{"compound": "rhombohedral Mn₃WO₆", "space_group": "R-3", "system": "[11-20] axis strained uniaxially by -0.5%", "method": "DFT-HSE06", "remark": "not the ground state", "net magnetic moment μ [μ_B/atom]": 1.50}
{"compound": "Mn2Ru5Co", "space_group": "P3m1", "method": "DFT-r2SCAN", "net magnetic moment μ [μ_B/atom]": 1.04}
{"compound": "tetragonal AgCrRh₂", "space_group": "P4/mmm", "system": "constrained to the MgCrRh₂ lattice", "method": "r²SCAN-L", "net magnetic moment μ [μ_B/atom]": 0.49}
{"compound": "orthorhombic Pt₂Pd₃Ni₃", "space_group": "Pmmm", "method": "HISS", "remark": "doubtful: the cell isn't fully relaxed", "net magnetic moment μ [μ_B/atom]": 0.65}
{"compound": "Sn3Mn3Se2Te4", "space_group": "P3m1", "method": "DFT-r2SCAN", "net magnetic moment μ [μ_B/atom]": 1.19}
{"compound": "Fe3Au8", "space_group": "C2/m", "method": "DFT (LDA)", "net magnetic moment μ [μ_B/atom]": 0.85}
{"compound": "hexagonal ScCr₂B₆", "space_group": "P6/mmm", "method": "DFT-r2SCAN", "net magnetic moment μ [μ_B/atom]": 0.41}
{"compound": "orthorhombic MnVCo₃Ni₃", "space_group": "Amm2", "method": "DFT-r2SCAN", "remark": "doubtful", "net magnetic moment μ [μ_B/atom]": 0.89}